Computed values

[DFT-PBEsol] WRu3CoSi5 (110) surface (space group P4mm), slab thickness = 6.2 Å: surface energy = 1.72 J/m^2
[vdW-DF] YWN2 (001) surface (space group Pnma), slab thickness = 10.4 Å: workfunction = 4.08 eV
[DFT-HSE06] MgZn2Se2Te (space group Imm2), Au substituting for Mg, 1 in 5: calculated largest energy gap near the Fermi level = 0.965 eV, calculated occupied-unoccupied gap = 0.624 eV, net spin magnetic moment per cell = 1 Bohr magnetons, largest on-site spin moment = 0.205 Bohr magnetons
[DFT-r2SCAN] LaYO2 (space group R-3m): lattice constant a = 3.853 Å, c = 19.49 Å, D_calc = 5.164 g cm⁻³, ⟨dNN⟩ = 2.247 Å, avg. distance from Y to its 2 NNs = 2.172 Å
[WC] MgCdSe2 (space group P-4m2), point defect As_Se, substitution level 1/16: net spin magnetic moment per cell = 1 Bohr magnetons, largest on-site spin moment = 0.457 Bohr magnetons
[optB88-vdW] BaMgAuGa2 (space group Imm2): density of states N(E) averaged over approximately EF ± 0.2 eV = 0.468 states/eV per atom
[AM05] SrCaB4C4 (space group I422): volume per atom = 11.3 Å3/atom
[mBEEF] α-Sr2CuB2O6: largest on-site spin moment = 0.651 Bohr magnetons
[r2SCAN+D3(BJ)] TaSn3S7Se (space group P3m1), point defect Nb_Ta, substitution level 1/4: lattice constant a = 3.611 Å, c = 23.88 Å, average nearest-neighbor distance at the 6-coordinate dopant site = 2.537 Å, change in average atomic volume = 0.074 %
[DFT-HSE06] In5GaP6 (100) surface (space group C2), slab thickness = 18.5 Å: valence band maximum below the vacuum level = 5.57 eV
[DFT-r2SCAN] Pd3Ag (space group Cmmm), Cd substituting for Pd (next to 4 Ag and 8 Pd), 1 in 27: density of states N(E) averaged over approximately EF ± 0.4 eV = 0.937 states/eV per atom
[r2SCAN-L] ZrTiPd14 (space group P4/mmm): density of states N(E) averaged over approximately EF ± 0.4 eV = 0.948 states/eV per atom
[LC-ωPBE] chalcopyrite CuAlS2 (space group I-42d), point defect As_Al, substitution level 1/8: calculated largest energy gap near the Fermi level = 6.229 eV, calculated occupied-unoccupied gap = 6.229 eV [expt.: undoped CuAlS2 (chalcopyrite, I-42d): band gap = 3.5 eV (298 K)]
[DFT-r2SCAN] AuSn3Sb (001) surface (space group P21/c), slab thickness = 5.9 Å: surface energy = 0.35 J/m^2
[PET-OMat-S (machine-learned potential)] Y2ZnSi (space group C2/m): shear modulus (VRH average) = 27.67 GPa, aggregate Young's modulus Y (VRH) = 73.31 GPa, Hill-averaged Poisson ratio = 0.325, longitudinal wave velocity of the polycrystalline aggregate = 4.559 km s⁻¹, isotropic aggregate VS = 2.323 km s⁻¹, Debye temperature from elastic constants = 276.7 K
[DFT-r2SCAN] Mo3VSe8 (space group P-6m2), point defect v_Mo⁰ (site 2 of 2), 36-atom supercell (remark: doubtful): net spin magnetic moment per cell = 5.348 Bohr magnetons
[DFT-HSE06] ZrI2, nanosheet: calculated largest energy gap near the Fermi level = 0.801 eV, calculated occupied-unoccupied gap = 0.801 eV
[HLE16] Zr2N2O (space group I4/mmm): calculated Eg^dir = 2.079 eV
[vdW-DF2] Ba2SnSiGe2 (space group Pc): density of states N(E) averaged over approximately EF ± 0.4 eV = 0.160 states/eV per atom
[optB88-vdW] Hf2Zr2VSe10 (space group C2/m), nanosheet, 2L: density of states N(E) averaged over approximately EF ± 0.2 eV = 0.362 states/eV per atom, spin polarization P close to the Fermi level = 83.97 %, largest on-site spin moment = 1.383 Bohr magnetons
[BLYP] Nb2SnO6 (space group C2/m) (remark: doubtful): CBM effective mass = 1.02 m0
[optPBE-vdW] BaZrPd2Sb2 (11-20) surface (space group P-3m1), slab thickness = 9.1 Å: density of states N(E) averaged over approximately EF ± 0.2 eV = 0.407 states/eV per atom
[DFT-HSE06] Ni5Co5Cu (space group Cm) (remark: doubtful: it includes the strain energy of another functional's geometry): mixing enthalpy with respect to C2/m Ni5Cu6 and C2/m Ni5Co6 = 7.802 meV/atom
[DD-RSH-CAM] Fr4TeO5 (space group I4), vanadium-on-Te substitution, substitution level 1/4: net spin magnetic moment per cell = 1 Bohr magnetons